Relaxed structures from a DFT study of these cases:
- tetrakis(dimethylamido)hafnium adsorbed on a full inhibitor layer of 3-hexyne (bound by hexyne → C6H9* + ½ H2; 3.2 per nm²) on bare cubic TaN(100), distorted
- the reaction Hf(NMe2)4 → C8H23HfN4* + H* (by C-H scission, on the surface's metal atoms; Hf(NMe2)4 = tetrakis(dimethylamido)hafnium) at a full inhibitor layer of 3-hexyne (bound by hexyne → C6H9* + ½ H2; 3.2 per nm²) on bare cubic TaN(100), distorted
- tetrakis(dimethylamido)hafnium adsorbed on a full inhibitor layer of 3-hexyne (bound by hexyne → C6H9* + ½ H2; 3.2 per nm²), less one molecule per cell, on bare cubic TaN(100), distorted
- the reaction Hf(NMe2)4 → C8H23HfN4* + H* (by C-H scission, on the surface's metal atoms; Hf(NMe2)4 = tetrakis(dimethylamido)hafnium) at a full inhibitor layer of 3-hexyne (bound by hexyne → C6H9* + ½ H2; 3.2 per nm²), less one molecule per cell, on bare cubic TaN(100), distorted
- the reaction Hf(NMe2)4 → Hf(NMe2)3* + NMe2* (Hf(NMe2)4 = tetrakis(dimethylamido)hafnium) at a full inhibitor layer of 3-hexyne (bound by hexyne → C6H9* + ½ H2; 3.2 per nm²), less one molecule per cell, on bare cubic TaN(100), distorted

They can include metastable forms and reference structures, such as a clean host or a free molecule. Learned potentials proposed many of the starting structures, and made any amorphous part.

A slab (C38H69HfN52Ta48), relaxed in r2SCAN+rVV10 with the first 32 atoms held:
208
Lattice="12.4087 0 0 0 12.4087 0 0 0 27.5" pbc="T T F"
N 0 0 6
N 3.102 0 6
N 6.204 0 6
N 9.306 0 6
Ta 1.551 1.551 6
Ta 4.653 1.551 6
Ta 7.755 1.551 6
Ta 10.858 1.551 6
N 0 3.102 6
N 3.102 3.102 6
N 6.204 3.102 6
N 9.306 3.102 6
Ta 1.551 4.653 6
Ta 4.653 4.653 6
Ta 7.755 4.653 6
Ta 10.858 4.653 6
N 0 6.204 6
N 3.102 6.204 6
N 6.204 6.204 6
N 9.306 6.204 6
Ta 1.551 7.755 6
Ta 4.653 7.755 6
Ta 7.755 7.755 6
Ta 10.858 7.755 6
N 0 9.306 6
N 3.102 9.306 6
N 6.204 9.306 6
N 9.306 9.306 6
Ta 1.551 10.858 6
Ta 4.653 10.858 6
Ta 7.755 10.858 6
Ta 10.858 10.858 6
N 7.754 1.74 8.046
N 1.549 4.453 8.05
N 10.868 4.817 8.031
N 1.555 1.721 8.052
Ta 3.304 3.102 8.118
Ta 6.022 3.149 8.121
N 7.781 4.475 8.051
N 4.652 7.553 8.055
N 1.551 7.917 8.052
N 7.772 7.926 8.068
Ta 3.267 9.302 8.148
Ta 6.015 9.307 8.146
Ta 9.516 9.273 8.112
N 1.573 10.682 8.065
N 7.753 10.663 8.077
N 10.842 11.053 8.064
Ta 0.189 0.013 8.202
Ta 9.135 0.021 8.166
N 4.664 1.417 8.155
N 10.853 1.382 8.208
Ta 9.502 3.108 8.156
Ta 12.222 3.069 8.159
N 4.652 4.813 8.18
Ta 0.151 6.213 8.227
Ta 2.94 6.174 8.17
Ta 6.381 6.156 8.196
Ta 9.187 6.194 8.2
N 10.883 7.592 8.18
Ta 12.264 9.29 8.165
N 4.647 11.004 8.166
Ta 2.947 12.399 8.175
Ta 6.317 12.398 8.193
Ta 7.717 1.522 10.141
Ta 1.54 4.683 10.141
Ta 7.756 7.735 10.138
Ta 4.726 7.819 10.132
Ta 10.913 10.774 10.141
Ta 7.695 10.915 10.147
N 3.118 3.091 10.292
N 6.174 3.17 10.321
N 9.282 9.325 10.349
Ta 1.533 10.842 10.346
Ta 1.509 1.532 10.353
N 12.407 3.033 10.367
N 9.277 3.073 10.354
Ta 10.943 4.578 10.398
Ta 7.721 4.761 10.356
N 3.159 6.196 10.358
N 6.153 6.23 10.384
N 9.355 6.241 10.41
N 12.323 6.192 10.416
Ta 1.488 7.623 10.367
N 12.39 9.211 10.37
N 3.108 9.271 10.355
N 6.239 9.336 10.427
N 3.115 12.376 10.371
N 6.163 12.397 10.425
N 9.257 12.362 10.409
N 12.369 12.385 10.422
Ta 10.794 1.405 10.784
Ta 4.698 1.562 10.781
Ta 4.591 4.727 10.882
Ta 10.802 7.786 10.897
Ta 4.644 10.818 10.865
H 8.008 1.981 12.525
H 1.63 5.995 12.544
C 1.586 7.099 12.546
C 1.527 1.792 12.579
C 11.176 4.493 12.633
C 7.753 4.985 12.583
C 1.351 10.741 12.565
C 10.691 0.708 12.715
C 3.972 1.482 12.679
C 10.727 2.027 12.721
H 1.501 2.89 12.674
C 5.314 5.188 12.719
C 3.862 10.589 12.735
C 5.267 1.695 12.768
H 12.264 4.561 12.792
C 11.573 7.728 12.783
H 0.497 10.099 12.805
C 4.094 4.72 12.93
H 8.698 5.445 12.89
C 10.288 8.041 12.889
C 5.18 10.649 12.855
H 1.043 11.745 12.868
H 7.585 0.32 13.031
H 0.6 1.452 13.04
H 7.768 3.964 12.978
H 6.627 6.787 12.968
H 2.566 7.37 12.961
H 10.957 11.029 13.05
H 10.779 5.415 13.069
C 6.583 5.72 13.249
C 2.711 1.275 13.392
C 7.644 1.359 13.362
C 10.65 3.303 13.446
C 2.57 10.288 13.388
H 2.617 0.198 13.526
C 0.445 7.504 13.495
H 2.551 9.198 13.492
H 7.176 10.245 13.481
H 9.586 3.472 13.646
C 10.577 11.918 13.58
H 9.507 11.72 13.733
C 6.288 1.856 13.825
H 8.352 7.919 13.771
C 6.193 10.451 13.925
H 2.225 4.453 13.977
H 0.698 8.426 14.033
C 9.334 8.359 13.985
H 9.167 9.443 13.979
H 8.42 1.43 14.126
H 6.347 2.92 14.091
C 3.3 4.506 14.176
H 6.638 5.702 14.347
H 0.292 6.754 14.284
H 2.733 1.69 14.411
H 11.121 3.229 14.437
H 5.674 8.389 14.369
H 2.545 10.67 14.42
H 6.307 11.394 14.476
H 3.577 3.515 14.554
H 5.98 1.331 14.739
H 12.344 12.225 14.794
H 3.318 6.548 14.919
C 5.814 9.335 14.899
C 11.277 12.038 14.93
C 3.587 5.546 15.259
H 0.637 2.482 15.437
H 12.305 4.852 15.397
H 9.972 6.833 15.382
C 9.824 7.915 15.361
H 4.877 9.57 15.407
H 10.859 0.453 15.515
H 4.646 5.553 15.523
H 11.167 11.114 15.503
H 8.461 5.014 15.554
H 10.781 8.383 15.601
H 8.812 3.293 15.702
H 6.589 9.187 15.655
H 7.206 3.897 16.136
H 9.108 8.176 16.144
C 8.283 4.129 16.184
H 3.013 5.331 16.163
H 8.681 12.18 16.387
C 0.534 2.532 16.534
C 12.189 4.798 16.492
H 7.826 1.295 16.692
H 11.383 5.483 16.774
H 0.324 1.519 16.89
H 1.513 2.835 16.937
N 11.899 3.45 16.937
H 0.714 5.179 16.935
C 8.424 0.512 17.164
N 8.741 4.311 17.544
H 8.199 6.346 17.701
N 9.602 1.068 17.787
H 10.752 11.692 17.776
H 7.781 12.406 17.894
Hf 10.22 3.008 18.012
C 8.058 5.386 18.22
H 6.973 5.206 18.274
C 10.378 0.05 18.469
H 11.247 0.493 18.97
H 8.435 5.492 19.238
H 9.785 11.943 19.241
H 0.096 4.371 19.723
N 10.716 3.309 19.956
H 9.002 2.235 20.536
C 11.873 3.97 20.517
C 9.861 2.746 20.983
H 0.075 3.279 21.119
H 11.584 4.801 21.177
H 10.397 2.011 21.603
H 9.47 3.521 21.658

A slab (C38H69HfN52Ta48), relaxed in r2SCAN+rVV10 with the first 32 atoms held:
208
Lattice="12.4087 0 0 0 12.4087 0 0 0 27.5" pbc="T T F"
N 0 0 6
N 3.102 0 6
N 6.204 0 6
N 9.306 0 6
Ta 1.551 1.551 6
Ta 4.653 1.551 6
Ta 7.755 1.551 6
Ta 10.858 1.551 6
N 0 3.102 6
N 3.102 3.102 6
N 6.204 3.102 6
N 9.306 3.102 6
Ta 1.551 4.653 6
Ta 4.653 4.653 6
Ta 7.755 4.653 6
Ta 10.858 4.653 6
N 0 6.204 6
N 3.102 6.204 6
N 6.204 6.204 6
N 9.306 6.204 6
Ta 1.551 7.755 6
Ta 4.653 7.755 6
Ta 7.755 7.755 6
Ta 10.858 7.755 6
N 0 9.306 6
N 3.102 9.306 6
N 6.204 9.306 6
N 9.306 9.306 6
Ta 1.551 10.858 6
Ta 4.653 10.858 6
Ta 7.755 10.858 6
Ta 10.858 10.858 6
N 7.762 1.741 8.049
N 1.53 4.455 8.05
N 7.788 4.47 8.05
N 10.869 4.817 8.031
N 1.547 7.919 8.046
N 1.555 1.719 8.051
Ta 3.295 3.109 8.122
Ta 6.026 3.145 8.118
Ta 12.21 3.06 8.146
N 4.653 7.544 8.05
N 7.752 7.916 8.076
Ta 5.995 9.302 8.129
Ta 9.497 9.275 8.128
N 1.575 10.681 8.07
N 7.73 10.665 8.069
N 10.842 11.05 8.063
Ta 0.191 0.007 8.201
Ta 6.317 0.002 8.181
Ta 9.14 0.02 8.181
N 4.656 1.425 8.159
N 10.846 1.376 8.208
Ta 9.501 3.113 8.169
N 4.655 4.807 8.186
Ta 6.377 6.143 8.163
Ta 0.15 6.216 8.193
Ta 2.935 6.171 8.207
Ta 9.185 6.192 8.236
N 10.883 7.598 8.174
Ta 3.258 9.291 8.163
Ta 12.258 9.296 8.156
N 4.643 11.003 8.17
Ta 2.949 12.397 8.172
Ta 7.745 1.517 10.146
Ta 1.605 4.687 10.147
Ta 4.707 7.823 10.129
Ta 10.89 10.772 10.144
Ta 7.726 10.908 10.139
Ta 7.822 7.719 10.151
N 0.013 3.041 10.343
N 3.137 3.09 10.304
N 6.19 3.166 10.305
Ta 7.776 4.752 10.348
N 6.196 6.238 10.348
Ta 1.524 1.53 10.35
N 9.291 3.056 10.375
Ta 10.936 4.583 10.392
N 3.205 6.192 10.385
N 9.406 6.242 10.442
N 12.368 6.185 10.385
Ta 1.538 7.621 10.358
N 12.399 9.22 10.354
N 3.109 9.277 10.376
N 6.238 9.326 10.383
N 9.282 9.317 10.387
Ta 1.558 10.844 10.352
N 3.128 12.375 10.375
N 6.186 12.389 10.411
N 9.273 12.358 10.439
N 12.377 12.376 10.416
Ta 10.808 1.399 10.799
Ta 4.709 1.56 10.778
Ta 4.634 4.725 10.876
Ta 10.836 7.787 10.901
Ta 4.655 10.819 10.862
H 8.021 2.021 12.508
H 1.672 5.98 12.536
C 1.633 7.086 12.539
C 1.547 1.797 12.575
C 11.207 4.509 12.621
C 7.801 4.999 12.577
C 1.372 10.737 12.569
C 10.726 0.726 12.746
C 3.992 1.482 12.679
C 10.758 2.045 12.724
H 1.519 2.896 12.667
C 5.371 5.221 12.701
C 3.883 10.587 12.734
C 5.287 1.701 12.763
H 12.299 4.568 12.755
C 11.623 7.721 12.783
H 0.521 10.087 12.8
C 4.168 4.718 12.931
H 8.75 5.449 12.885
H 6.694 6.828 12.893
C 10.347 8.07 12.892
C 5.199 10.685 12.855
H 1.058 11.737 12.88
H 7.636 0.358 13.043
H 0.621 1.459 13.038
H 7.79 3.988 12.996
H 2.614 7.349 12.957
H 10.826 5.433 13.064
C 6.638 5.772 13.214
H 11.037 11.078 13.234
C 2.73 1.282 13.391
C 7.672 1.404 13.355
C 10.69 3.323 13.443
C 2.594 10.283 13.389
H 2.632 0.205 13.532
C 0.495 7.494 13.491
H 2.576 9.193 13.488
H 7.21 10.447 13.531
H 9.628 3.494 13.652
H 8.975 9.43 13.719
C 10.642 11.996 13.695
C 6.31 1.882 13.817
H 8.535 7.763 13.939
C 6.199 10.552 13.946
H 9.578 11.79 13.88
H 2.324 4.387 14
H 0.752 8.414 14.03
C 9.393 8.447 13.966
H 8.449 1.506 14.115
H 6.354 2.949 14.077
C 3.399 4.479 14.186
H 6.691 5.794 14.311
H 0.342 6.743 14.279
H 5.857 8.44 14.319
H 2.751 1.705 14.407
H 11.174 3.253 14.43
H 2.57 10.662 14.422
H 6.209 11.485 14.525
H 3.715 3.499 14.563
H 6.012 1.359 14.735
H 0.006 0.046 14.852
H 3.34 6.52 14.93
C 5.893 9.378 14.877
C 11.354 12.258 15.02
H 0.058 4.83 15.291
C 3.663 5.531 15.263
C 10.012 8.468 15.361
H 10.879 9.13 15.386
H 4.923 9.514 15.359
H 10.926 0.717 15.529
H 8.722 5.417 15.528
H 4.727 5.588 15.501
H 0.719 2.495 15.584
H 10.352 7.469 15.645
H 9.002 3.682 15.663
H 6.654 9.28 15.655
H 11.273 11.396 15.685
H 7.397 4.336 16.019
C 8.477 4.527 16.131
H 9.297 8.81 16.114
H 3.122 5.29 16.181
H 8.612 0.142 16.347
C 12.293 4.906 16.376
H 11.48 5.62 16.534
H 7.851 1.725 16.598
C 0.585 2.643 16.668
H 0.797 5.331 16.821
N 11.964 3.618 16.953
C 8.361 0.903 17.107
H 0.337 1.67 17.104
H 1.56 2.956 17.075
N 8.868 4.669 17.517
H 8.429 6.728 17.672
H 7.637 0.439 17.795
N 9.535 1.376 17.803
H 10.542 11.916 17.849
Hf 10.256 3.283 18.02
H 7.114 5.651 18.165
C 8.208 5.772 18.171
C 10.191 0.303 18.524
H 11.062 0.677 19.073
H 8.537 5.848 19.209
H 9.517 12.244 19.258
H 0.252 4.399 19.777
N 10.761 3.544 19.966
H 8.922 2.67 20.5
C 11.969 4.073 20.556
C 9.822 3.082 20.97
H 0.074 3.32 21.174
H 11.759 4.934 21.208
H 10.254 2.292 21.603
H 9.503 3.897 21.636

A slab (C38H69HfN52Ta48), relaxed in r2SCAN+rVV10 with the first 32 atoms held:
208
Lattice="12.4087 0 0 0 12.4087 0 0 0 27.5" pbc="T T F"
N 0 0 6
N 3.102 0 6
N 6.204 0 6
N 9.306 0 6
Ta 1.551 1.551 6
Ta 4.653 1.551 6
Ta 7.755 1.551 6
Ta 10.858 1.551 6
N 0 3.102 6
N 3.102 3.102 6
N 6.204 3.102 6
N 9.306 3.102 6
Ta 1.551 4.653 6
Ta 4.653 4.653 6
Ta 7.755 4.653 6
Ta 10.858 4.653 6
N 0 6.204 6
N 3.102 6.204 6
N 6.204 6.204 6
N 9.306 6.204 6
Ta 1.551 7.755 6
Ta 4.653 7.755 6
Ta 7.755 7.755 6
Ta 10.858 7.755 6
N 0 9.306 6
N 3.102 9.306 6
N 6.204 9.306 6
N 9.306 9.306 6
Ta 1.551 10.858 6
Ta 4.653 10.858 6
Ta 7.755 10.858 6
Ta 10.858 10.858 6
N 1.557 1.724 8.047
N 7.749 1.745 8.042
N 1.549 4.469 8.048
N 10.864 4.819 8.036
N 4.648 7.561 8.005
N 1.535 7.928 8.042
Ta 3.306 3.108 8.115
Ta 6.01 3.15 8.115
N 7.764 4.492 8.053
N 7.778 7.938 8.063
Ta 9.513 9.291 8.11
N 1.572 10.684 8.063
N 7.743 10.674 8.075
N 10.849 11.066 8.065
Ta 0.188 0.015 8.216
Ta 9.142 0.032 8.182
N 4.66 1.416 8.159
N 10.852 1.391 8.209
Ta 9.493 3.115 8.159
Ta 12.221 3.071 8.154
N 4.648 4.822 8.171
Ta 0.151 6.219 8.208
Ta 2.951 6.207 8.211
Ta 6.359 6.192 8.212
Ta 9.177 6.201 8.207
N 10.876 7.602 8.181
Ta 3.267 9.286 8.166
Ta 5.999 9.294 8.152
Ta 12.256 9.304 8.154
N 4.644 10.995 8.166
Ta 2.946 12.396 8.179
Ta 6.32 12.406 8.182
Ta 7.739 1.518 10.142
Ta 1.569 4.689 10.139
Ta 7.756 7.723 10.141
Ta 10.894 10.799 10.139
Ta 7.712 10.9 10.138
Ta 1.507 1.529 10.344
N 3.122 3.09 10.293
N 6.182 3.159 10.306
Ta 7.738 4.755 10.343
Ta 4.703 7.79 10.3
N 9.269 9.332 10.343
Ta 1.541 10.851 10.338
N 0 3.043 10.36
N 9.295 3.066 10.357
Ta 10.943 4.589 10.386
N 3.166 6.176 10.395
N 6.162 6.199 10.396
N 9.368 6.246 10.41
N 12.339 6.198 10.389
Ta 1.503 7.632 10.363
N 12.38 9.229 10.353
N 3.085 9.295 10.36
N 6.232 9.357 10.388
N 3.13 12.368 10.375
N 6.178 12.387 10.41
N 9.272 12.365 10.437
N 12.355 12.396 10.429
Ta 10.8 1.421 10.827
Ta 4.698 1.548 10.758
Ta 4.606 4.694 10.889
Ta 10.794 7.803 10.862
Ta 4.646 10.82 10.9
H 4.746 7.869 12.084
H 8.031 2.134 12.394
H 1.555 5.995 12.539
C 1.528 1.767 12.573
C 11.212 4.567 12.621
C 7.831 4.95 12.577
C 1.542 7.099 12.554
C 1.329 10.766 12.56
C 3.992 1.501 12.67
C 5.293 1.683 12.734
C 10.783 2.102 12.742
H 1.431 2.861 12.665
H 12.297 4.7 12.74
C 5.359 5.055 12.739
H 7.707 0.426 12.827
C 10.714 0.783 12.791
C 11.531 7.749 12.767
C 10.269 8.146 12.835
H 0.462 10.134 12.783
C 3.834 10.619 12.752
C 4.108 4.668 12.927
H 8.738 5.498 12.851
C 5.135 10.794 12.919
H 1.049 11.769 12.886
H 0.623 1.375 13.034
H 7.968 3.941 12.975
H 10.779 5.479 13.041
H 6.604 6.662 13.029
H 2.527 7.342 12.973
C 7.716 1.451 13.202
C 6.626 5.586 13.273
H 2.528 9.168 13.343
C 2.733 1.31 13.391
H 8.794 9.524 13.449
C 2.538 10.263 13.365
C 10.793 3.372 13.486
C 0.396 7.52 13.491
H 11.201 11.246 13.498
H 2.659 0.233 13.57
C 6.362 1.87 13.733
C 9.291 8.627 13.843
C 10.622 12.121 13.817
H 8.511 1.531 13.943
H 9.775 3.537 13.863
H 8.487 7.88 13.931
H 6.917 11.431 13.923
H 9.58 11.774 13.855
H 6.39 2.933 13.998
H 2.363 3.934 13.967
H 0.651 8.45 14.019
C 3.246 4.554 14.141
C 6.056 10.777 14.089
H 6.482 9.765 14.152
H 2.861 5.561 14.342
H 0.227 6.774 14.284
H 4.292 8.247 14.343
H 2.754 1.764 14.395
H 11.425 3.281 14.384
H 6.691 5.523 14.371
H 2.487 10.546 14.43
H 6.136 1.33 14.662
H 5.893 7.486 14.926
C 4.842 7.688 15.095
H 10.73 9.62 15.113
C 11.078 0.168 15.203
H 12.126 0.476 15.172
H 4.322 3.014 15.24
C 9.907 8.911 15.21
H 4.819 12.077 15.305
C 4.003 4.05 15.366
H 2.4 7.858 15.438
C 5.37 11.139 15.407
H 10.492 1.027 15.539
H 4.913 4.647 15.5
H 7.713 3.902 15.606
H 10.312 7.996 15.647
H 8.644 6.118 15.664
H 4.652 10.368 15.697
H 9.175 9.333 15.906
H 10.977 11.781 15.944
N 4.27 7.211 16.177
H 6.096 11.252 16.218
H 3.389 4.107 16.27
C 2.854 7.513 16.369
C 7.362 4.022 16.641
H 6.451 3.427 16.745
C 8.32 6.208 16.711
H 2.319 6.621 16.704
H 8.145 7.265 16.918
N 7.125 5.421 16.951
H 2.735 8.292 17.129
H 6.445 8.831 17.212
H 8.127 3.591 17.302
H 9.156 5.878 17.344
Hf 5.388 6.141 17.691
C 6.378 8.913 18.303
H 5.753 9.793 18.513
H 3.513 2.918 18.579
H 5.28 3.032 18.596
H 7.388 9.121 18.685
N 4.292 4.871 18.808
N 5.813 7.712 18.888
C 4.367 3.444 19.029
H 2.181 5.023 18.991
H 3.07 6.537 19.235
C 3.104 5.454 19.407
H 4.371 3.208 20.102
C 5.647 7.836 20.32
H 3.083 5.3 20.495
H 4.979 8.671 20.578
H 5.226 6.92 20.738
H 6.608 8.023 20.82

A slab (C38H69HfN52Ta48), relaxed in r2SCAN+rVV10 with the first 32 atoms held:
208
Lattice="12.4087 0 0 0 12.4087 0 0 0 27.5" pbc="T T F"
N 0 0 6
N 3.102 0 6
N 6.204 0 6
N 9.306 0 6
Ta 1.551 1.551 6
Ta 4.653 1.551 6
Ta 7.755 1.551 6
Ta 10.858 1.551 6
N 0 3.102 6
N 3.102 3.102 6
N 6.204 3.102 6
N 9.306 3.102 6
Ta 1.551 4.653 6
Ta 4.653 4.653 6
Ta 7.755 4.653 6
Ta 10.858 4.653 6
N 0 6.204 6
N 3.102 6.204 6
N 6.204 6.204 6
N 9.306 6.204 6
Ta 1.551 7.755 6
Ta 4.653 7.755 6
Ta 7.755 7.755 6
Ta 10.858 7.755 6
N 0 9.306 6
N 3.102 9.306 6
N 6.204 9.306 6
N 9.306 9.306 6
Ta 1.551 10.858 6
Ta 4.653 10.858 6
Ta 7.755 10.858 6
Ta 10.858 10.858 6
N 1.564 1.731 8.048
N 7.764 1.752 8.045
N 1.542 4.473 8.049
N 10.876 4.827 8.034
N 4.643 7.561 8.003
N 1.547 7.934 8.041
Ta 3.308 3.115 8.118
Ta 6.016 3.149 8.112
Ta 12.219 3.074 8.145
N 7.764 4.499 8.053
N 7.785 7.938 8.068
Ta 6 9.291 8.143
Ta 9.513 9.303 8.122
Ta 12.261 9.311 8.148
N 1.578 10.69 8.068
N 7.736 10.679 8.069
N 10.863 11.073 8.063
Ta 0.201 0.019 8.208
Ta 6.331 0.01 8.172
Ta 9.152 0.036 8.187
N 4.664 1.422 8.161
N 10.852 1.397 8.206
Ta 9.492 3.132 8.173
N 4.662 4.824 8.169
Ta 0.159 6.227 8.187
Ta 2.952 6.206 8.231
Ta 6.361 6.198 8.19
Ta 9.185 6.202 8.235
N 10.882 7.612 8.174
Ta 3.273 9.29 8.172
N 4.657 11.001 8.167
Ta 2.956 12.401 8.176
Ta 7.772 1.523 10.145
Ta 1.619 4.714 10.146
Ta 7.819 7.723 10.149
Ta 10.89 10.804 10.139
Ta 7.757 10.899 10.131
Ta 1.535 1.543 10.341
N 0.022 3.062 10.338
N 3.143 3.102 10.299
N 6.203 3.165 10.299
Ta 4.722 7.801 10.299
N 12.405 9.248 10.343
Ta 1.577 10.866 10.343
N 9.313 3.068 10.38
Ta 10.94 4.6 10.386
Ta 7.778 4.76 10.35
N 3.21 6.19 10.403
N 6.201 6.212 10.378
N 12.38 6.206 10.373
N 9.415 6.254 10.44
Ta 1.555 7.648 10.361
N 3.114 9.311 10.372
N 9.291 9.331 10.379
N 6.261 9.354 10.357
N 3.151 12.387 10.374
N 6.211 12.392 10.392
N 12.381 12.399 10.416
N 9.298 12.372 10.452
Ta 10.827 1.424 10.823
Ta 4.72 1.558 10.756
Ta 4.633 4.702 10.888
Ta 10.843 7.81 10.875
Ta 4.68 10.833 10.878
H 4.787 7.893 12.08
H 8.057 2.066 12.425
H 1.639 6.005 12.525
C 1.614 7.11 12.542
C 1.551 1.796 12.567
C 11.233 4.564 12.615
C 7.842 4.959 12.588
C 1.381 10.777 12.564
C 4.015 1.526 12.664
C 5.322 1.663 12.731
C 10.817 2.097 12.738
H 1.447 2.89 12.654
H 12.322 4.678 12.726
C 5.383 5.081 12.733
C 3.89 10.656 12.741
H 7.713 0.352 12.828
C 10.759 0.778 12.786
C 11.607 7.751 12.771
H 0.529 10.126 12.788
C 4.133 4.692 12.927
H 8.763 5.471 12.884
C 10.341 8.133 12.854
C 5.204 10.727 12.88
H 1.075 11.776 12.882
H 0.649 1.401 13.031
H 7.93 3.938 12.974
H 10.818 5.479 13.046
H 6.622 6.697 13.029
H 2.598 7.365 12.954
C 7.735 1.37 13.22
C 6.641 5.62 13.271
C 2.757 1.351 13.389
H 2.613 9.219 13.417
C 2.602 10.314 13.376
C 10.794 3.371 13.47
C 0.474 7.517 13.487
H 8.878 9.489 13.532
H 11.277 11.249 13.496
H 2.682 0.279 13.587
C 6.382 1.79 13.751
H 9.755 3.525 13.783
H 9.636 11.735 13.814
C 10.67 12.108 13.804
H 8.557 7.827 13.932
C 9.365 8.57 13.882
H 6.539 9.486 13.876
H 7.039 11.154 13.907
H 8.53 1.43 13.964
H 2.385 3.989 13.977
H 0.733 8.434 14.031
C 6.156 10.51 13.999
H 6.422 2.842 14.062
C 3.279 4.592 14.149
H 0.31 6.759 14.27
H 2.783 1.824 14.383
H 11.375 3.3 14.404
H 2.913 5.605 14.357
H 6.697 5.573 14.371
H 2.557 10.647 14.424
H 6.128 1.212 14.651
C 11.081 0.156 15.203
H 12.12 0.493 15.2
H 4.402 3.059 15.198
H 10.812 9.487 15.205
H 8.624 4.493 15.333
C 9.979 8.784 15.264
C 4.041 4.074 15.367
C 5.524 10.675 15.38
H 10.465 0.997 15.532
H 4.722 9.947 15.523
H 5.081 11.669 15.483
H 4.908 4.705 15.578
H 10.375 7.844 15.658
H 6.585 8.118 15.744
H 10.983 11.761 15.936
H 7.159 3.816 16.044
H 9.249 9.176 15.977
H 8.652 2.87 16.066
H 4.353 7.09 16.089
C 8.253 3.889 16.171
H 6.258 10.542 16.181
H 3.403 4.063 16.255
H 7.991 7.006 16.289
C 6.95 7.296 16.35
H 10.453 5.258 16.868
N 6.124 6.596 17.122
C 4.73 7.028 17.116
H 4.73 1.905 17.354
H 6.498 1.882 17.47
N 8.586 4.479 17.458
H 10.522 3.663 17.629
H 4.631 8.015 17.58
C 10.007 4.633 17.655
H 4.109 6.318 17.663
C 5.581 2.091 18.024
Hf 6.87 4.994 18.34
N 5.582 3.452 18.514
H 3.473 3.678 18.623
H 10.206 5.099 18.622
H 5.515 1.369 18.85
H 8.363 7.227 19.098
C 4.372 3.774 19.249
H 4.404 4.808 19.622
H 4.241 3.124 20.125
C 8.079 6.973 20.128
N 7.25 5.781 20.16
H 7.555 7.846 20.542
H 9.009 6.837 20.698
H 6.242 4.514 21.485
C 6.851 5.419 21.499
H 6.266 6.218 21.979
H 7.723 5.227 22.14
